When the aqueous-phase conversion of [Ge(OH)5]⁻ to [Ge(C6H5O3)(OH)4]⁻ by C6H6O3 with release of H2O (ligand, in any protonation state: maltolate) is calculated with r²SCAN-D4/SMD//B3LYP-D4 with 12 explicit outer waters (remark: not checked against measurements, and ωB97M-V/SMD's mean absolute error on binding constants is 2.5 log units), the log Keq at 25 °C is 9.2.